Within rev-vdW-DF2, Si2 adsorbed on Mo(110) is found to have a smallest bond length between Si of the adsorbate and Mo of the surface of 2.48 Å and a Si–Si bond distance in the adsorbate of 2.44 Å.